baddeleyite-type hafnium(IV) oxide, Ba–W complex (Ba_Hf–W_Hf), charge -2, spin 1, about C1 symmetry, nucleus: Hf with 7 O at 2.05 to 2.25 Å, 3.46 Å from the atom with the most spin; PBEsol on HSE06 geometries (remark: hardly checked against measurements for such a metal; the isotropic part lacks core polarization); ¹⁷⁷Hf isotropic hyperfine parameter a_iso 5.26 MHz; ¹⁷⁷Hf anisotropic hyperfine parameter b (A∥ = a + 2b) 0.19 MHz